Simulation summary

- ZnAlP2N5 (010) [Cm, No. 8]: r2SCAN specific surface energy 1.9 J/m2
- InAl2Sb3 [Cc], (13-3) surface: r2SCAN+rVV10 specific surface energy 0.7 J/m2
- Li2In3Ge3 [I-4m2], (116) surface: PBEsol specific surface energy 0.7 J/m2
- DyLuIrAu (331) [F-43m, No. 216]: r2SCAN specific surface energy 1.2 J/m2
- PaOs3B (110) [Pm-3m, No. 221]: r2SCAN specific surface energy 2.7 J/m2
- Sr2HgTaO6 (011) [P-1, No. 2]: r2SCAN+D3 (remark: perhaps lowered by a distortion) specific surface energy 1.0 J/m2
- CaFeSbO5 [C2/c], (10-2) surface: r2SCAN+U specific surface energy 1.3 J/m2
- C40 TiSi2 (21-31): r2SCAN specific surface energy 1.9 J/m2
- Sn2BNSe2 (100) [P2_1, No. 4]: r2SCAN+rVV10 specific surface energy 0.1 J/m2
- Li2La3Ga2Ge3O5 (0001) [R-3m, No. 166]: r2SCAN specific surface energy 0.6 J/m2
- Gd2Mn2Ni5Cu3 [R3m], (0001) surface: r2SCAN specific surface energy 1.5 J/m2
- Ba6CoIn2Ta3O18 (01-12) [R-3m, No. 166], no spin: r2SCAN+rVV10 specific surface energy 1.5 J/m2
- PbMo3Te3 (101) [Imma, No. 74]: r2SCAN+rVV10 specific surface energy 0.3 J/m2
- LiPdAg6 (110) [Fm-3m, No. 225]: r2SCAN specific surface energy 1.1 J/m2
- Ba4GaAl5WO16 (100) [I-4m2, No. 119]: r2SCAN specific surface energy 1.1 J/m2
- WTc4Si3 [I4/mcm], (101) surface: r2SCAN specific surface energy 2.1 J/m2
- Fe2Ni (001) [I4/mmm, No. 139]: r2SCAN specific surface energy 2.4 J/m2
- Mg4AuGaSi [P4/mmm], (100) surface: r2SCAN specific surface energy 0.8 J/m2
- CsPbF3 (102) [P4mm, No. 99]: r2SCAN+rVV10 specific surface energy 0.2 J/m2
- Mg4B6O13 [I-43m], (321) surface: r2SCAN (remark: may be polar) specific surface energy 1.6 J/m2
- CaRhIr (210) [P4_122, No. 91]: r2SCAN specific surface energy 1.8 J/m2
- RuP (001) [P-1, No. 2]: r2SCAN specific surface energy 1.6 J/m2
- orthorhombic ZnGeN2 (210): r2SCAN+rVV10 (remark: may be polar) specific surface energy 2.2 J/m2
- TiNbRu4Ga2 (112) [P4/mmm, No. 123]: PBEsol specific surface energy 2.5 J/m2